Computed values

Within DFT-PBE, YSc2InN4 (I4/mmm) (remark: doubtful) is found to have a frequency of the lowest Γ-point optical mode (negative values denote imaginary frequencies) of 92.28 cm-1, an average high-frequency dielectric constant of 10.24 and a n_avg (long-wavelength limit, mean over directions) of 3.200.

monoclinic Mg3 O4 Zn1 (C2/m) (+1% biaxial strain in the (001) plane) was studied in rigid-ion Morse (force field), where its frequency of the lowest Γ-point optical mode (negative values denote imaginary frequencies) equals 159.5 cm-1.

tetragonal Ge5 Si3 Sn2 (I-4m2) was studied in PET-MAD-S 1.6 (machine-learned potential), where its frequency of the lowest Γ-point optical mode (negative values denote imaginary frequencies) equals 47.66 cm-1.

tetragonal zirconium titanate (ZrTiO4) (I-4m2) was studied in MACE-MPA-0+D3(BJ) (machine-learned potential), where its frequency of the lowest Γ-point optical mode (negative values denote imaginary frequencies) equals -145.7 cm-1.

Within PET-OMAD-S (machine-learned potential), monoclinic Ba1 La1 Si4 (P2/m) is found to have a frequency of the lowest Γ-point optical mode (negative values denote imaginary frequencies) of -47.91 cm-1.

tetragonal Li1 P1 Pb1 (P42/mmc) was studied in DFT-PBEsol, where its frequency of the lowest Γ-point optical mode (negative values denote imaginary frequencies) equals -138.1 cm-1.

tetragonal O9 Pb3 Sn1 Ti2 (P4/mmm) was studied in MACE-MPA-0+D3(BJ) (machine-learned potential), where its frequency of the lowest Γ-point optical mode (negative values denote imaginary frequencies) equals -159.4 cm-1.

Within MACE-MPA-0 (machine-learned potential), tetragonal As1 Mn2 Na2 P1 (P4mm) (remark: not the ground state) is found to have a frequency of the lowest Γ-point optical mode (negative values denote imaginary frequencies) of 121.8 cm-1.

CdCl2-type nickelous chloride (R-3m) (at 1.5 GPa) was studied in PET-OMat-S+D3(BJ) (machine-learned potential), where its frequency of the lowest Γ-point optical mode (negative values denote imaginary frequencies) equals 173.3 cm-1.

Within DFT-PBEsol, rhombohedral Si1 Sn1 (R-3m) (+1% biaxial strain in the (11-20) plane) is found to have a frequency of the lowest Γ-point optical mode (negative values denote imaginary frequencies) of 53.60 cm-1.

rhombohedral strontium disilicide (SrSi2) (R-3m) (on the lattice of CaSi2) was studied in MACE-MPA-0 (machine-learned potential), where its frequency of the lowest Γ-point optical mode (negative values denote imaginary frequencies) equals 163.3 cm-1.

Within GFN1-xTB (tight binding), SiGe (P63mc) (-4.5% biaxial strain in the (0001) plane, other dimensions held) is found to have a frequency of the lowest Γ-point optical mode (negative values denote imaginary frequencies) of 37.68 cm-1.